Calculated properties

formula; space group; case; method; remark; result
CaB₄; P4/mbm; (111) face; LDA; -; surface energy per unit area 2.16 J/m2
BeDyCsTe₃; Cmcm; -; HSE06; -; "density 5.32 g/cm³; E_compound − E_competing phases 19 meV/atom"
PbZn₁₆Mg₇As₁₆; C2/m; -; B3LYP; -; magnetic moment 0.00 μ_B/atom
Ba2PbB6O12; R-3; -; DD-r2SCANH with spin-orbit coupling; -; excess of the smallest direct bandgap over the fundamental bandgap at the DD-r2SCANH level 0.19 eV
TlCu2O2; Imma; (011) surface; r²SCAN; may be polar; surface energy per unit area 0.72 J/m2
TiGeO₄; Cmmm; -; HSE06; -; "calculated minimum direct energy gap 2.97 eV; calculated band gap with SOC 2.97 eV; density 5.20 g/cm³; E_compound − E_competing phases 24 meV/atom"
PdMgSm₂O₆; P2₁/c; -; G₀W₀@r2SCAN, before the exciton; 4f levels left out; calculated G₀W₀ quasiparticle gap (excitonic effects neglected) 3.60 eV
RhAgO₂; P6₃/mmc; -; r2SCAN+U+rVV10; -; magnetic moment 0.00 μ_B/atom
TiPb₁₅O₁₇; Pmm2; (001) face; r²SCAN; -; surface energy per unit area 0.15 J/m2
ordered K₂Sn₀.₁₂₅Si₀.₈₇₅SeS₂; Cm; -; r2SCAN+rVV10; -; formation energy -1.23 eV atom⁻¹
BaC4O4; I4/mcm; -; r²SCAN; -; "density 3.29 g/cm³; E_compound − E_competing phases 320 meV/atom; cohesive energy (E_coh) 6.14 eV atom⁻¹"
K₃GeTe₃; C2/c; -; an optimally tuned hybrid (PBE-based, with a spin-orbit correction); -; calculated band gap indirectness (E_dir − Eg) from the optimally tuned hybrid 0.01 eV
GaAl3O6; P-1; Li on Ga's site; r2SCAN, against HSE06's band edges; -; energy separation between the deepest defect level and the nearest band edge 2.71 eV
ThHf2N4; Cmcm; (130) surface; r²SCAN; -; ionization potential (IP) 3.39 eV
Ga₂SiTe; I-42d; (101) face; r²SCAN; -; surface energy per unit area 0.72 J/m2
NdNi6Ge4; P-6m2; temperature: 1600; PET-OMat; -; maximum minus minimum axial CTE (300–1600 K, uMLIP MD) 9.7 ppm/°C